DFT results

| formula | space group | theory | result |
|---|---|---|---|
| TaW₃ | No. 65 | r2SCAN | mean Bader basin volume (Ta) 15.2 Å³; mean Bader basin volume (W) 16.7 Å³ |
| ordered TiTe₁.₅Se₀.₅ | No. 164 | HSE06 | calculated band gap with spin-orbit coupling 0.00 eV |
| ZnInSnSe₄ | No. 74 | r2SCAN+rVV10 | states at Fermi level with spin-orbit coupling 0.28 per eV per atom |
| LiTlReCl6 | P-31c | r2SCAN+rVV10 | band centre from the valence band top (filled shells, Cl 3p) -2.93 eV |
| Ni₂IrSb | No. 123 | r2SCAN | formation energy -0.1 eV/atom |
| Ca₂Zn₄AlSi₃ | No. 115 | r2SCAN | states at the Fermi level 0.19 per eV per atom |
| C6H13NO3 | P-1 | r2SCAN+rVV10 | hole mass (at 9° from a) 2.5 m_e; hole mass (at 13° from [11−1]) 6.4 m_e |
| Rb₃SbS₄ | No. 62 | r2SCAN+rVV10 | electrons per atom (filled shells, Rb 4p) 6.0; band centre from the valence band top (filled shells, Rb 4p) -9.87 eV; electrons per atom (filled shells, Sb 5s) 1.3; band centre from the valence band top (filled shells, Sb 5s) -10.16 eV; electrons per atom (filled shells, Sb 5p) 2.5; electrons per atom (filled shells, S 3p) 4.9 |
| ZnIn₂Bi | No. 160 | r2SCAN+rVV10 | field gradient Vzz (Zn) 1.86 ×10²¹ V/m²; field gradient's asymmetry (Zn) 0.00; quadrupole coupling size (Zn) 5.49 MHz; highest NQR line (Zn) 1.65 MHz; field gradient Vzz (Bi) 14.5 ×10²¹ V/m²; field gradient's asymmetry (Bi) 0.00 |
| KCaPmBr₆ | No. 163 | r2SCAN+rVV10 | formation energy -2.2 eV/atom |
| Na₂LiAsBr₆ | No. 146 | r2SCAN+rVV10 shifted to the HSE06 gap | refractive index at 589 nm (across c) 2.17; refractive index at 589 nm (along c) 2.14 |
| Cu₂HgGeTe₂Se₂ | No. 42 | HSE06 | calculated band gap 0.2 eV |
| La₃Cu₂S₆ | No. 139 | r2SCAN | interband ε2 (0.5 eV) 0.00; interband ε2 (0.75 eV) 0.00; interband ε2 (1 eV) 0.00; interband ε2 (1.25 eV) 0.63; interband ε2 (1.5 eV) 0.53; interband ε2 (2 eV) 1.4 |
| CrP₃O₉ | No. 15 | r2SCAN+U | hole mass (along b) 13 m_e; hole mass (normal to the ab plane) 16 m_e; hole mass (along a) 28 m_e |
| C₁₃H₃₂Br₂N₂O₂ | No. 1 | r2SCAN+rVV10 | electron density of states mass 0.77 m_e; effective density of conduction states at 300 K 1.7e+19 per cm³; distance to the next conduction band 0.64 eV; hole mass 21 m_e; hole density of states mass 15 m_e; effective density of valence states at 300 K 1.5e+21 per cm³ |
| KPuO2(CO3) | P63/mmc | r2SCAN | distance to the next valence band of its spin 0.00 eV |
| Yb2Co3Ga9 | Cmcm | r2SCAN | calculated band gap 0.0 eV |
| CsK₂HgCl₅ | No. 71 | r2SCAN with spin–orbit coupling | valence spin splitting 0.00 meV; valence spin splitting coefficient α 0.00 eV Å; conduction spin splitting 0.00 meV; conduction spin splitting coefficient α 0.00 eV Å |
| Ti₄AlPN₂ | No. 187 | r2SCAN | reflectance (450 nm) 55 %; reflectance (550 nm) 54 %; reflectance (633 nm) 52 %; reflectance (650 nm) 51 % |
| Pb₄MnS₅ | No. 79 | r2SCAN+rVV10 shifted to the HSE06 gap | refractive index at 589 nm (across c) 4.20; refractive index at 589 nm (along c) 4.14 |
| Ag₇IrF₁₂ | No. 2 | r2SCAN | formation energy -1.3 eV/atom |
| ordered Sr₀.₂Ca₀.₈Pd | No. 123 | r2SCAN | width of hyperbolic range 0.00 eV; mean interband ε2 from 800 to 2500 nm 37 |
| La₂MgGa₄Al₃ | No. 115 | r2SCAN | electrons per atom (filled shells, Ga 4p) 2.4; band centre from the Fermi level (filled shells, Ga 4p) -3.06 eV; electrons per atom (filled shells, Al 3p) 2.1; band centre from the Fermi level (filled shells, Al 3p) -3.82 eV |
| Ti₃AlB₄ | No. 47 | r2SCAN | reflectance (450 nm) 46 %; reflectance (550 nm) 49 %; reflectance (633 nm) 53 %; reflectance (650 nm) 53 % |